First-principles data

LaCN<sub>2</sub>Cl (P2<sub>1</sub>/m), -3.6% biaxial strain in the (001) plane / revTPSS / strain-induced change in total energy 28.23 meV per atom / average in-plane normal stress (+ tensile, − compressive) -8.007 GPa
Ta3Sn (Pm-3n), +1% uniaxial strain along [111] / PET-OMat-S (machine-learned potential) / strain-induced change in total energy 0.458 meV per atom / σ<sub>uniaxial</sub> (tensile > 0) 0.805 GPa
Be3Hg3SeTe5 (P3m1), +1% uniaxial strain along [0001] / MS-B86bl / strain-induced change in total energy 0.811 meV per atom / σ<sub>uniaxial</sub> (tensile > 0) 0.939 GPa
In<sub>6</sub>N<sub>5</sub>As (P31m), -0.8% uniaxial strain along [11-20] / BEEF-vdW / strain-induced change in total energy 0.432 meV per atom / σ<sub>uniaxial</sub> (tensile > 0) -0.921 GPa